{"formula": "IrPt2PdSi4", "sg": "Pm", "case": "substitutional germanium on the silicon site (GeSi) (site 4 of 4), 25% Ge", "xc": "LDA", "DOS within ~0.4 eV of EF [states/eV per atom]": 0.251}
{"formula": "La2AuAl7", "sg": "P4mm", "case": "Si substituting for Al (site 2 of 5), 1 in 28", "xc": "PBEsol", "energy of substitution [eV]": -0.05}
{"formula": "IrRhPd", "sg": "P-3m1", "case": "(10-11) surface, 9.2 Å film", "xc": "PBEsol", "work function φ [eV]": 5.29}
{"formula": "ordered In0.875Al0.125P0.5As0.5", "sg": "Cmm2", "case": "neutral antisite phosphorus on the arsenic sublattice (PAs) (next to 4 In), 32-atom cell", "xc": "r²SCAN", "mean outward relaxation of the nearest neighbours around the defect [Å]": -0.057, "displacement d_max of the most displaced host atom [Å]": 0.059}
{"formula": "Ti6C2O", "sg": "P42/mnm", "case": "(0 0 1) surface plane, 9.2 Å film", "xc": "HSEsol", "work function φ [eV]": 3.18}
{"formula": "SrMgCu2", "sg": "P63/mmc", "case": "neutral antisite magnesium on the copper sublattice (MgCu), 32-atom cell, from the pure elements", "xc": "r²SCAN", "defect formation enthalpy ΔHf [eV]": 0.49}
{"formula": "ordered LiAlSe1.5S0.5", "sg": "C2", "xc": "HSE06", "hole eff. mass (directional harmonic avg.) [m0]": 0.625, "E_mix (ref. LiAlS2 and LiAlSe2, both I-42d) [meV per atom]": 3.584}
{"formula": "Cu2HgGeS2Se2", "sg": "Fmm2", "case": "(1 1 0) surface plane, 8.4 Å film", "xc": "r²SCAN", "surface formation energy [J m⁻²]": 0.57}